First-principles data

Calculations on MgCdCu<sub>2</sub>O<sub>4</sub> (Pm, monoclinic) with PET-OMat-S (machine-learned potential) (remark: without LO-TO splitting) yield an ω<sub>max</sub>(Γ) of 517 1/cm.
Calculations on Ti<sub>8</sub>Si<sub>5</sub>Ge<sub>3</sub> (Pm, monoclinic) (ε<sub>biax</sub> = -1% in the (001) plane) with MACE-MPA-0 (machine-learned potential) yield an atomic volume of 15.1 Å^3/atom.
With PBE+D3, we obtain for Ag<sub>4</sub>ClI<sub>3</sub> (P3m1, trigonal) a computed E<sub>gap</sub> of 1.11 eV.
Calculations on WMo3O12 (Pm) (-1.2% biaxial strain in the (001) plane) with rVV10 yield an atomic volume of 12.8 Å^3/atom.
Calculations on InAlO<sub>3</sub> (R3, rhombohedral) with AM05 yield a computed E<sub>gap</sub> of 2.16 eV.
Calculations on Pb3F5I (Cmc21) (+3.6% shear strain between [010] and [100]) with SevenNet-l3i5 (machine-learned potential) (remark: doubtful: it relaxed to a cell whose proportions differ from the given one's by over 8%) yield an E<sub>strain</sub> of 1.049 meV/atom and a shear stress σ<sub>s</sub> of 0.408 GPa.
With GGA-PBEsol, we obtain for CuIr3Ni2 (P3m1) a mean density of states in a window of roughly ±0.2 eV centred on E<sub>F</sub> of 1.346 states/eV per atom, a spin polarization near the Fermi level of -13.47 % and a max. atomic spin moment m<sub>s</sub> of 0.648 μB.
With DFT-LDA, we obtain for Pd2Si (I4/mmm) a mean density of states in a window of roughly ±0.2 eV centred on E<sub>F</sub> of 0.361 states/eV per atom and a mean Fermi speed of 7.888 10⁵ m/s.
Calculations on phosphorus pentaselenide (Fdd2, orthorhombic) (ε<sub>biax</sub> = +1.2% in the (100) plane) with HSE yield a computed E<sub>gap</sub> of 1.27 eV.
Calculations on alpha-silicon nitride (P31c, trigonal) (ε<sub>biax</sub> = +3% in the (11-20) plane) with GGA-PBEsol yield a strain component in the direction normal to (11-20) of -1.943 %.
With PBE+D3(BJ), we obtain for Ti<sub>4</sub>S<sub>2</sub>Se<sub>3</sub>Te<sub>3</sub> (P3m1, trigonal) an atomic volume of 22.3 Å^3/atom.
With HSE, we obtain for MnS (I-4m2) (-2% biaxial strain in the (001) plane) a magnetic moment per atom of 0.00 μB per atom.
Calculations on Bi<sub>2</sub>MnAlO<sub>6</sub> (Amm2, orthorhombic) with GGA-PBEsol yield a magnetic moment per atom of 0.40 μB per atom.
With DFT-LDA, we obtain for PtNiSi2 (Pmc21) (+1% biaxial strain in the (010) plane) a unit-cell edge length a of 3.459 Å, a lattice parameter b of 5.696 Å, a unit-cell parameter c of 5.393 Å, a mass density of 9.688 g/cm3, an average nearest-neighbor distance ⟨d<sub>NN</sub>⟩ of 2.306 Å and a shortest Si–neighbor distance in the first coordination shell of 2.281 Å.
With GGA-PBE, we obtain for BaAl2ZrO6 (R32) a mass density of 5.651 g/cm3, an average nearest-neighbor distance ⟨d<sub>NN</sub>⟩ of 2.011 Å, a unit-cell edge length a of 5.388 Å, a unit-cell parameter c of 13.27 Å and a mean distance between the barium site and the 3 closest atoms of 2.505 Å.
Calculations on hafnium silicate (Cmmm, orthorhombic) (ε<sub>biax</sub> = -3% in the (001) plane) with PET-OMAD-S (machine-learned potential) yield an E<sub>strain</sub> of 28.34 meV/atom and a ⟨σ<sub>∥</sub>⟩ (tension positive) of -15.54 GPa.